Simulation summary

Q: What does PBE give for neutral v_{Ag} in AgAl (space group Pmmn) ((010)-oriented, in-plane biaxial strain of -1.2%, supercell size 32 atoms)?
A: The mean outward NN displacement Δr around the defect is -0.059 Å and the largest host-atom relaxation distance is 0.109 Å.

Task: estimate the PBEsol result for a neutral Si-on-C antisite (next to 1 Si and 3 Ta) in TaSiC2 (space group P63mc) (32-atom cell).
Answer: mean outward NN displacement Δr around the defect 0.313 Å and largest host-atom relaxation distance 0.796 Å

Task: estimate the PBE result for neutral v_{Si} (site 3 of 3) in Ge7Si3 (space group P1) (30 atoms/cell).
Answer: mean outward NN displacement Δr around the defect -0.289 Å and largest host-atom relaxation distance 0.505 Å

Task: estimate the PBE result for neutral Al_{Sc} in Al2N3Sc (space group P-3m1) (36 atoms/cell).
Answer: mean outward NN displacement Δr around the defect -0.063 Å and largest host-atom relaxation distance 0.148 Å

Task: estimate the PBEsol result for neutral In_{Al} (site 2 of 3) in Al3As5In2 (space group Cm) (30 atoms/cell).
Answer: mean outward NN displacement Δr around the defect 0.133 Å and largest host-atom relaxation distance 0.147 Å

Q: What does PBEsol give for neutral In_{Sb} in AlInPSb (space group P-4m2) (32 atoms/cell)?
A: The mean outward NN displacement Δr around the defect is 0.013 Å and the largest host-atom relaxation distance is 0.123 Å.

Q: What does PBEsol give for neutral Ge_{Si} in Ge3Si (space group P3m1) (36 atoms/cell)?
A: The mean outward NN displacement Δr around the defect is 0.039 Å and the largest host-atom relaxation distance is 0.046 Å.

Q: What does PBE give for neutral v_{N} (next to 6 Zr) in N2NbZr (space group P-3m1) (32 atoms/cell)?
A: The mean outward NN displacement Δr around the defect is 0.030 Å and the largest host-atom relaxation distance is 0.030 Å.